Computed values

With rev-vdW-DF2, we obtain for AbbA/BaC-stacked ZrSSe over GaSe (Se, Zr and S planes from the bottom up) (registry given bottom first, anions in caps, strained to a shared lattice constant a) (remark: not checked against measurements) a potential step (top vacuum minus bottom vacuum) of 10.0 mV, an interlayer shear mode of rigid layers of 11.9 cm⁻¹ and an out-of-plane rigid-layer mode frequency of 29.6 cm⁻¹.
With optB86b-vdW, we obtain for a bilayer of ZrSSe (S-Zr-Se from the bottom) on SnSe2 in AbC CbA stacking (sites lettered from the bottom, anions in capitals, strained to a common lattice) (remark: not checked against measurements) a potential step (top vacuum minus bottom vacuum) of -128.2 mV.
With optB86b-vdW, we obtain for a bilayer of HfSSe (Se-Hf-S from the bottom) on ZrS2 in AbC AcB stacking (sites lettered from the bottom, anions in capitals, strained to a common lattice) (remark: not checked against measurements) a potential step (top vacuum minus bottom vacuum) of 97.5 mV, an interlayer shear mode of rigid layers of 15.4 cm⁻¹ and an out-of-plane rigid-layer mode frequency of 34.9 cm⁻¹.
With optB86b-vdW, we obtain for a bilayer of boron phosphide on MoSSe (Se-Mo-S from the bottom) in AbA Cb stacking (registry given bottom first, anions in caps, strained to a shared lattice constant a) (remark: not checked against measurements) a potential step (top vacuum minus bottom vacuum) of -454.0 mV, an interlayer shear mode of rigid layers of 30.1 cm⁻¹ and an out-of-plane rigid-layer mode frequency of 58.7 cm⁻¹.
Calculations on a bilayer of SnSSe (S-Sn-Se from the bottom) on PtSe2 in AbC BaC stacking (sites lettered from the bottom, anions in capitals, strained to a common lattice) with optB86b-vdW (remark: not checked against measurements) yield a potential step (top vacuum minus bottom vacuum) of 188.2 mV, an interlayer shear mode of rigid layers of 16.8 cm⁻¹ and an out-of-plane rigid-layer mode frequency of 28.3 cm⁻¹.
Calculations on a bilayer of SnSSe (S-Sn-Se from the bottom) on SnS2 in AbC CaB stacking (sites lettered from the bottom, anions in capitals, strained to a common lattice) with optB86b-vdW (remark: not checked against measurements) yield a potential step (top vacuum minus bottom vacuum) of 324.4 mV.
Calculations on a bilayer of GaSe-type Ga2SSe (Se-Ga-Ga-S from the bottom) on PtSe2 in AbC AbbA stacking (sites lettered from the bottom, anions in capitals, strained to a common lattice) with HSE06-D3(BJ) on r2SCAN+rVV10 geometries (remark: not checked against measurements) yield a potential step (top vacuum minus bottom vacuum) of -65.3 mV.
With optB86b-vdW, we obtain for a bilayer of GaSe-type Ga2SSe (Se-Ga-Ga-S from the bottom) on HfS2 in AbC CaaC stacking (sites lettered from the bottom, anions in capitals, strained to a common lattice) (remark: not checked against measurements) a potential step (top vacuum minus bottom vacuum) of -137.2 mV.